First-principles data

CsCdP (cesium cadmium phosphide) [Cmcm] by r2SCAN, harmonic → minimum optical phonon frequency at q = 0 (r2SCAN, imaginary given as negative) 34 cm^-1, max. phonon frequency at q = 0 (r2SCAN, without NAC) 340 cm^-1, minimum r2SCAN phonon frequency at cell-doubling zone-boundary points (negative if imaginary) 12 cm^-1, largest imaginary phonon frequency (r2SCAN, given as negative, 0 if none) 0 cm^-1, maximum phonon frequency (r2SCAN) 359 cm^-1, phonon DOS centroid (r2SCAN) 118 cm^-1
NaYCu2O4 (sodium yttrium copper oxide) [P4/mmm] by r2SCAN, harmonic → minimum optical phonon frequency at q = 0 (r2SCAN, imaginary given as negative) 122 cm^-1, max. phonon frequency at q = 0 (r2SCAN, without NAC) 604 cm^-1, minimum r2SCAN phonon frequency at cell-doubling zone-boundary points (negative if imaginary) 38 cm^-1, largest imaginary phonon frequency (r2SCAN, given as negative, 0 if none) 0 cm^-1, highest r2SCAN phonon frequency 621 cm^-1, phonon DOS centroid (r2SCAN) 294 cm^-1